Calculated properties

When Mg3Ru2In5 in #1 is calculated with DFT (r2SCAN), the density is 6.76 g/cm³, the energy above competing phases is 136 meV/atom, the cohesive energy is 3.03 eV/atom and the states at Fermi level is 0.43 per eV per atom.